Calculated properties

Calculations on Sr,Nb-codoped polar orthorhombic Hf0.5Zr0.5O2 (Pca2₁) with 6.25% Sr and 12.5% Nb on the cation sites (zero stress, single Hf13Zr13Nb4Sr2O64 SQS, homogeneous polarization switching via Pbcm, O ions crossing the cation planes) with r2SCAN+rVV10 yield a V‡ per cation site of 33.33 Å3 and a theoretical energy gap (at the transition state) of 3.13 eV. With RPBE on rescaled r2SCAN geometries, we obtain for P bound to the Pt vacancy in PtAl2 intermetallic (space group Fm-3m, #225) (P in 8-fold Al coordination) (remark: not checked against measurements; the lowest interstitial has a host atom off its site, which may take a high barrier to reach; in the undisturbed crystal it would dissolve less, bind to vacancies much more strongly and perhaps move faster) an E_b of interstitial P to the vacancy (no ZPE, E_b > 0 for attraction) of 2.47 eV and a trapping energy of interstitial phosphorus at the vacancy (positive if trapping is favourable, including r2SCAN zero-point energy) of 2.47 eV. With harmonic transition-state theory on RPBE//rev-vdW-DF2, we obtain for the reaction Rh(acac)3* → Rh(CH3C(O)CHC(CH2)O)(acac)2* + H* on Rh(211) precovered with 5.6 NH per nm² (1.78 nm² cell, acac: acetylacetonate) (remark: may be too fast, as any rise to the separated fragments isn't counted; the reactant is unbound in this method, so this means little) a base-10 logarithm of the forward reaction rate constant in s⁻¹ at 200 °C of -1.5, a base-10 logarithm of the forward reaction rate constant in s⁻¹ at 300 °C of 0.8 and a base-10 logarithm of the forward reaction rate constant in s⁻¹ at 400 °C of 2.5. Calculations on a Si dangling bond (backed by two N and one O) with added S near the interface of SiO2 on Si3N4 (in the amorphous Si3N4, 0.7 Å away from interface 2) with r2SCAN (remark: one site in one model; the site was built around H, so may be tight; a lower structure may be missing; not checked against measurements) yield an energy released on binding a free S atom, with the defect in charge state 0 both before and after of 3.36 eV, an energy released on binding a free S atom, with the defect in charge state -1 both before and after of 3.92 eV, a binding energy E_b referenced to an isolated S atom, positive for a bound state, for the Fermi level at the middle of the amorphous Si3N4 band gap of 3.92 eV and a dissociation energy for release of a free S atom, E_F = E_CBM of a-Si3N4 of 3.92 eV. With r2SCAN+rVV10, we obtain for Sr,W-codoped polar orthorhombic HfO2 (Pca2₁) with 3.12% Sr and 3.12% W on the cation sites (unstressed, one Hf30SrWO64 SQS, +P to −P along the lowest unconstrained path located, 32 f.u. switched) (remark: not checked against measurements; its saddle is one of uniform reversal) a transition-state energy for polarization switching, relative to the initial polar state of 50.0 meV per formula unit. With r2SCAN, we obtain for an O atom (bonded to 2 In and 1 Zn; 2.97 Å from the defect) at an O vacancy with one H 2.2 Å away (charge -1; as H on metal; the missing O was bonded to 1 In, 1 Ga and 2 Zn; the metals nearest to the vacant site are Zn at 1.4 Å, Ga at 1.5 Å, Zn at 2.0 Å, In at 2.4 Å and Zn at 3.4 Å) in a-InGaZnO (In:Ga:Zn = 4:2:3) (remark: not checked against measurements; a learned potential made the glass; it may ionize in a larger cell; metals trap two of the electrons, and in HSE06 such forms are almost never as stable as charge +1; without the cell's charged background, about 0.2 eV higher per unit of positive charge; with the core hole its sign may differ) an initial-state contribution to the O 1s binding energy shift from the average over O atoms in the defect-free film of -0.10 eV and an O 1s binding energy shift in the initial-state approximation, relative to the same atom without the defect of 0.22 eV. Calculations on a vacancy on the O sublattice complexed with Mg substituting for Hf in hafnium zirconium oxide (HfZrO4) (space group Pc, #7) (polar orthorhombic phase, Hf and Zr in alternate (001) planes, charge +1, spin 1/2, on the O site with 2 Hf and 1 Zr at a mean 2.11 Å, about C1 symmetry, nucleus: Mg with 6 O at 2.06 to 2.31 Å, part of the defect, 2.21 Å from the atom with the most spin) with PBEsol on HSE06 geometries (remark: this charge is never the stable one) yield a ²⁵Mg quadrupolar coupling constant C_Q of -8.36 MHz and a N↑ − N↓ in the atom's Voronoi cell of -0.003 electrons. Calculations on an O atom (bonded to 4 Zn; 3.04 Å from the defect) at interstitial H (charge -1; as a hydroxyl; nearest metals Zn at 2.5 Å, Zn at 2.6 Å, Zn at 2.7 Å, Zn at 2.8 Å and Zn at 2.9 Å) in amorphous In-Zn oxide (In:Zn = 1:2) with HSE06 on r2SCAN geometries (remark: such values missed their lab check; a learned potential made the glass; it may ionize in a larger cell; metals trap two of the electrons, and in HSE06 such forms are almost never as stable as charge +1; includes a lasting rearrangement of the glass) yield a ¹⁷O quadrupole coupling C_Q (eQV_zz/h) of 2.96 MHz. With LAK ΔSCF on r2SCAN geometries, we obtain for a Zn atom (with a share of the trapped electrons; neighbours O at 1.95, 2.23 and 2.27 Å; nearest metal Ga at 2.40 Å; 1.78 Å from the defect) at an O vacancy with one H 2.7 Å away (charge -1; as H on metal; the missing O was bonded to 1 Ga and 2 Zn; the metals nearest to the vacant site are Ga at 1.4 Å, Zn at 1.8 Å, Ga at 2.9 Å, Zn at 3.4 Å and Ga at 3.7 Å) in a-InGaZnO4 (low density, 5.53 g/cc) (remark: not checked against measurements; a learned potential made the glass; metals trap two of the electrons, and in HSE06 such forms are almost never as stable as charge +1; without the cell's charged background, about 0.2 eV higher per unit of positive charge) a Zn 2p core-level binding energy shift relative to the Zn average in the defect-free film of 0.05 eV. With HSE06 ΔSCF on r2SCAN+rVV10 geometries, we obtain for an O atom (bonded to H and O, and to Ga of the surface) of intact adsorbed H2O2 on bare GaAs(110) (coverage 0.74 per nm²) (remark: its lab check passed, but had no case like this; at best metastable, as a reacted form is lower; less sure, as electrons probably drifted into a level that the hole pulls down) an O 1s binding energy (referenced to the vacuum level of the adsorbate-free surface, calibrated to one measured line) of 539.06 eV. Calculations on a vacancy on the O sublattice complexed with Nb substituting for Zr in monoclinic ZrO2 (charge +1, on the O site with 3 Zr at 2.05 to 2.16 Å, atom: Zr with 6 O at 2.03 to 2.27 Å, 2.1 Å from the defect) with r2SCAN ΔSCF (remark: such values missed their lab check, which had only other elements) yield a ΔBE(Zr 3d) vs. defect-free bulk of -0.55 eV, an initial-state component of the zirconium 3d XPS chemical shift, referenced to the defect-free host of 0.08 eV and a final-state contribution to the Zr 3d core-level shift relative to the perfect crystal of -0.63 eV. With a mean-field microkinetic model on r2SCAN+rVV10//rev-vdW-DF2 (worse than guessing on published processes), we obtain for thermal ALD of TiSi on Si-terminated TiSi(210) (axes b < c < a) from TiCpCl3, then Si2H6 (doses: 10 Pa for 2 s then 100 Pa for 10 s, with 5 s purges) (remark: this model missed its lab check; the model has no sink for the precursor's carbon, so any that stays limits growth; some by-products' volatility is assumed; no growth of TiSi, with solid SiC favoured; that may be false, as this functional puts deposition too far uphill) a net GPC (Si, 400 °C) of 0.00 atoms/nm² and a net GPC (Ti, 400 °C) of 0.00 atoms/nm².